formula  system  theory  remark  log10 of the pseudo-first-order rate constant in s⁻¹ at 100 Pa of co-reactant and 200 °C  log10 of the pseudo-first-order rate constant in s⁻¹ at 100 Pa of co-reactant and 300 °C  log10 of the pseudo-first-order rate constant in s⁻¹ at 100 Pa of co-reactant and 400 °C
the gas-phase reaction Rh(Me-amd)(CO)2 + H2 → RhH(CO)2 + HMe-amd  Me-amd: N,N'-dimethylacetamidinato  transition-state theory on ωB97M(2)//PBE0-D3(BJ)  not checked against measurements; the saddle lies below the separated products; a lower saddle may have been missed; oxidative addition wasn't searched  -5.3  -3.7  -2.6
gas-phase reaction MoI4 + NH3 → MoI3(NH2) + HI  -  transition-state theory on r2SCAN-D4//PBE0-D3(BJ)  not checked against measurements; the saddle lies below the separated products; the barrier from the reactants' complex may be much higher  -3.1  -2.0  -1.1
gas-phase reaction Al(acac)3 + HF → AlF(acac)2 + Hacac  acac: acetylacetonato  transition-state theory on r2SCAN-D4//PBE0-D3(BJ)  not checked against measurements; the barrier from the reactants' complex may be much higher  -8.2  -6.2  -4.8
gas-phase reaction SiH3Me + HF → SiH3F + CH4  -  transition-state theory on CCSD(T)//PBE0-D3(BJ)  not checked against measurements; the barrier from the reactants' complex may be much higher  -14.6  -11.5  -9.3
gas-phase reaction TiCl4 + H2S → TiCl3(SH) + HCl  -  transition-state theory on PBE0-D3(BJ)  not checked against measurements; the barrier from the reactants' complex may be much higher  -4.9  -3.4  -2.4
gas-phase reaction SiH3(NsBu2) + H2O → SiH2(NsBu2)(OH) + H2  -  transition-state theory on CCSD(T)//PBE0-D3(BJ)  not checked against measurements; the barrier from the reactants' complex may be much higher  -14.0  -11.3  -9.4
the gas-phase reaction MoCl4 + NH3 → MoCl3(NH2) + HCl  -  transition-state theory on ωB97M(2)//PBE0-D3(BJ)  not checked against measurements; the barrier from the reactants' complex may be much higher  -2.7  -1.6  -0.8
gas-phase reaction Ta(OtBu)5 + NH3 → Ta(NH2)(OtBu)4 + tBuOH  -  transition-state theory on ωB97M(2)//PBE0-D3(BJ)  not checked against measurements; the saddle lies below the separated products; the barrier from the reactants' complex may be much higher  -0.6  -0.2  0.1
gas-phase reaction SiH3(NsBu2) + NH3 → SiH3(NH2) + HNsBu2  -  transition-state theory on r2SCAN-D4//PBE0-D3(BJ)  not checked against measurements; the barrier from the reactants' complex may be much higher  -10.5  -8.4  -6.9
gas-phase reaction SiH2(NHtBu)2 + H2O → SiH2(NHtBu)(OH) + tBuNH2  -  transition-state theory on CCSD(T)//PBE0-D3(BJ)  not checked against measurements; the barrier from the reactants' complex may be much higher  -6.7  -5.2  -4.1
gas-phase reaction SbH3 + NH3 → SbH2(NH2) + H2  -  transition-state theory on ωB97M-V//PBE0-D3(BJ)  not checked against measurements; the barrier from the reactants' complex may be much higher  -17.5  -13.8  -11.2
gas-phase reaction Sn(NEt2)4 + H2S → Sn(NEt2)3(SH) + HNEt2  -  transition-state theory on PBE0-D3(BJ)  not checked against measurements; the reactants first form a complex; the barrier from the reactants' complex may be much higher  3.4  3.2  3.0